Formula, Symmetry, Case, Method, Average DOS within approximately ±0.2 eV of the Fermi level [states/eV per atom], Total energy per atom referenced to zero strain [meV atom⁻¹], "Average in-plane normal stress (+ tensile, − compressive) [GPa]"
Ga2NAs, "P3m1, trigonal", "(0001) in-plane biaxial strain of +1%, no out-of-plane cell relaxation", HISS, 0.066, 2.649, 2.542